According to DFT-HSE06, C at an interstitial site in alpha-quartz silicon dioxide (space group P3221) (charge -1, spin 1/2, about C1 symmetry, nucleus: Si with 5 O at 1.64 to 1.84 Å, 3.01 Å from the atom with the most spin) has a site spin magnetisation (Voronoi-cell integration) of 0.014 electrons, a s-orbital spin population in the atom's PAW sphere of 0.004 electrons, a site-projected net spin of p character (PAW sphere) of 0.007 electrons and an integrated d spin density inside the atomic PAW sphere of 0.003 electrons.

According to DFT-HSE06, a defect pair of a substitutional Au atom and a substitutional N atom in Si (silicon) (charge 0, spin 1, about C3v symmetry, nucleus: Si with 4 Si at 2.34 to 2.36 Å, 3.84 Å from the atom with the most spin, mean of 6 alike) (remark: the ground state is unsure) has a site spin magnetisation (Voronoi-cell integration) of 0.043 electrons, a s-orbital spin population in the atom's PAW sphere of 0.002 electrons, a site-projected net spin of p character (PAW sphere) of 0.011 electrons and an integrated d spin density inside the atomic PAW sphere of 0.004 electrons.

According to DFT-HSE06, a Fe substitutional on Si in 4H-silicon carbide (space group P63mc) (4H polytype, charge -2, spin 2, on the hexagonal site of Si, about Cs symmetry, nucleus: Si with 4 C at 1.81 to 1.91 Å, 3.08 Å from the atom with the most spin) (remark: sensitive to the k-mesh) has a site spin magnetisation (Voronoi-cell integration) of 0.014 electrons, a s-orbital spin population in the atom's PAW sphere of 0.002 electrons, a site-projected net spin of p character (PAW sphere) of 0.004 electrons and an integrated d spin density inside the atomic PAW sphere of 0.002 electrons.

According to DD-PBE0 on HSE06 geometries, interstitial Hf in monoclinic HfO2 (space group P21/c) (charge +3, spin 1/2, about C1 symmetry, nucleus: Hf with 7 O at 2.00 to 2.33 Å and 1 Hf at 2.56 Å, 2.56 Å from the atom with the most spin) has a site spin magnetisation (Voronoi-cell integration) of 0.304 electrons.

At the DFT-HSE06 level, P on Si's site next to interstitial H in zinc-blende SiGe (space group F-43m) (an ordered alloy, charge +1, spin 1/2, about C3v symmetry, nucleus: P with 1 H at 1.50 Å and 3 Ge at 2.37 to 2.38 Å, part of the defect, 3.35 Å from the atom with the most spin) (remark: this charge is never the stable one) shows a site spin magnetisation (Voronoi-cell integration) of 0.201 electrons, a s-orbital spin population in the atom's PAW sphere of 0.021 electrons, a site-projected net spin of p character (PAW sphere) of 0.128 electrons and an integrated d spin density inside the atomic PAW sphere of -0.001 electrons.

According to DD-PBE0 on HSE06 geometries, a N antisite on the Si site in beta-silicon nitride (space group P63/m) (charge +2, spin 1/2, about Cs symmetry, nucleus: Si with 4 N at 1.72 to 1.73 Å, 1.72 Å from the atom with the most spin, the higher in isotropic coupling's size of 2 such) has a site spin magnetisation (Voronoi-cell integration) of 0.007 electrons.

At the DD-PBE0 on HSE06 geometries level, a Ga-site vacancy in GaP (gallium(III) phosphide) (charge 0, spin 3/2, about Td symmetry, nucleus: Ga with 4 P at 2.36 Å, 5.95 Å from the atom with the most spin, mean of 12 alike) shows a site spin magnetisation (Voronoi-cell integration) of 0.000 electrons.

According to PBEsol on HSE06 geometries, a defect pair of a B substitutional on Ga and a Ga-site vacancy in GaN (gallium(III) nitride) (charge -1, spin 1, about C1 symmetry, nucleus: Ga with 4 N at 1.92 to 1.95 Å, 3.98 Å from the atom with the most spin) has a site spin magnetisation (Voronoi-cell integration) of 0.001 electrons.